Calculated properties

Sb(Te) (site 1 of 4) in VTe₂ (vanadium telluride) in P6̄m2 (doped with 12.5% antimony) was studied in DFT (LDA), where its density of states within about 0.4 eV of the Fermi level equals 0.767 states/eV per atom, its spin polarisation near the Fermi level equals -11.24 %, its net spin moment of the cell equals 3.877 μB and its largest spin moment on one atom equals 1.223 μB.

The (1 0 0) facet of FeCu₈ intermetallic in I4/mmm (slab thickness = 7.6 Å) was studied in optB88-vdW (remark: not the ground state), where its work function equals 4.43 eV.

Within PET-OMAD-S (machine-learned potential), IrGeSe in P21 (remark: without LO-TO splitting) is found to have a top optical phonon of 320 cm-1.

Bi(Se) (next to 3 Ta) in TaMoS₃Se in P3m1 (1 in every 6 substituted) was studied in HISS, where its density of states within about 0.4 eV of the Fermi level equals 0.255 states/eV per atom.

MgHg₃Te₄ (magnesium mercury telluride) in Pmn2₁ was studied in hybrid DFT (HSE06), where its lattice constant a equals 9.236 Å, its lattice constant b equals 7.993 Å and its lattice constant c equals 7.578 Å.

Neutral v(Si) in Sc₃Cu₄Si₂ (scandium copper silicide) in P6̄2m (27 atoms/cell) was studied in DFT-PBEsol, where its density of states within about 0.4 eV of the Fermi level equals 0.564 states/eV per atom.

Within PET-MAD-S 1.6 (machine-learned potential), CsHO in Cmc21 is found to have a volume of 18.3 Å³/atom.

B(Al) (site 2 of 5) in Ga₃Al₅P₅Sb₃ in Pmm2 (1 in every 10 substituted) was studied in hybrid DFT (HSE06), where its calculated widest gap near the Fermi level equals 1.076 eV and its calculated gap between filled and empty levels equals 1.076 eV.

Within DFT-PBEsol, FePt₂Ni intermetallic in I4̄m2 is found to have an elastic constant C12 of 217.4 GPa, an elastic constant C13 of 196.6 GPa, an elastic constant C33 of 346.6 GPa, an elastic constant C44 of 113.3 GPa, a largest spin moment on one atom of 3.042 μB and a Poisson's ratio (Hill average) of 0.339.

When CdSe (P63mc) is measured, the density is 5.66 g/cm³. CdSe (cadmium selenide) in P4₂/mnm was studied in DFT-PBEsol, where its lattice constant a equals 7.413 Å, its lattice constant c equals 4.330 Å, its density equals 5.342 g/cm³, its mean distance to the nearest neighbour equals 2.613 Å and its mean distance from Se to its 4 nearest neighbours equals 2.643 Å.

A neutral Mg vacancy in MgScCu4 in F-43m (48-atom cell) was studied in DFT (r2SCAN), where its density of states within about 0.4 eV of the Fermi level equals 0.505 states/eV per atom.

Neutral Asᵢ in MgAs₂O₆ in P3̄1m (27 atoms/cell) was studied in GAM, where its calculated widest gap near the Fermi level equals 1.108 eV and its calculated gap between filled and empty levels equals 0.000 eV.

A neutral Bi vacancy in Pd3AuBi2Sb6 in R-3 (48-atom cell, from the pure elements) was studied in DFT (r2SCAN), where its defect formation energy equals 1.17 eV.

Cu(Mg) in MgHfAl₂ intermetallic in P4/mmm (1 in every 8 substituted) was studied in r²SCAN+SOC, where its density of states within about 0.4 eV of the Fermi level equals 0.290 states/eV per atom.

S(Se) (site 2 of 4) in a sheet of Hf₂ZrTiSe₈ (hafnium zirconium titanium selenide) (1 in every 16 substituted) was studied in DFT (r2SCAN), where its substitution energy equals -0.36 eV.

The (1 0 0) facet of Sr₂IrNiO₆ (strontium iridium nickel oxide) in I4/m (slab thickness = 10.9 Å) was studied in hybrid DFT (HSE06), where its net moment equals 0.30 μB/atom.

Within HSE03, the (1 0 0) facet of CoPd₅ intermetallic in Cmmm (slab thickness = 5.7 Å) is found to have a density of states within about 0.2 eV of the Fermi level of 0.507 states/eV per atom, a spin polarisation near the Fermi level of -48.52 % and a largest spin moment on one atom of 2.596 μB.

Cd8Te3Se4S in Cm was studied in DFT (r2SCAN), where its hole mass (harmonic mean over directions) equals 0.269 m_e and its energy of mixing from Cd2SeS and Cd2TeSe in the Pmc21 structure equals 11.19 meV/atom.

Within DFT (r2SCAN), the (1 0 0) facet of BaAgSeF in P4/nmm (slab thickness = 4.3 Å) is found to have an ionization energy of 4.31 eV.

The (101̄0) facet of MnPtF₆ (manganese platinum fluoride) in R3̄ (slab thickness = 6.0 Å) was studied in r²SCAN+rVV10 (remark: not the ground state), where its largest spin moment on one atom equals 4.051 μB.

Within HISS, an atomically thin sheet of TiV₂Se₆ (titanium vanadium selenide) is found to have a largest spin moment on one atom of 1.799 μB.

Within hybrid DFT (HSE06), S(Br) in Rb₂CuAuCl₂Br₄ in I4/mmm (1 in every 12 substituted) is found to have a substitution energy of 1.87 eV.

Within vdW-DF-cx, neutral v(Ce) in CeNiAs (cerium nickel arsenide) in P6̄m2 (24-atom supercell, elemental reference states) (remark: doubtful: it includes the strain energy of another functional's geometry) is found to have a defect formation energy of 3.76 eV.

Within DFT (r2SCAN), PbGe3SSe3 in Cm (remark: doubtful: it relaxed to a cell whose proportions differ from the given one's by over 8%) is found to have a volume of 24.6 Å³/atom.